First-principles data

Zr2B2N (space group R-3m) by r²SCAN => formation energy per atom -1.37 eV per atom